Within PBE, As2Ga3P [Cm] is found to have a mean bond length at the P site for 4-fold coordination of 2.411 Å.